Calculated properties

We ran rev-vdW-DF2 on atomic Cl adsorbed on Al/Cu-terminated η2-CuAl(001) (axes b < c < a) and found that its shortest bond from adsorbate Cl to surface Al is 2.17 Å.